Formula; Space group; System; Functional; Remark; Result
MgZn5O6; #8; -; MACE-MPA-0+D3(BJ) (machine-learned potential); without LO-TO splitting; highest Γ-point phonon frequency 566 cm⁻¹
Ba2H3NO6; #189; (0001)-plane biaxial strain: +3.6%; HSE06@PBE; -; calculated Eg (direct) 4.802 eV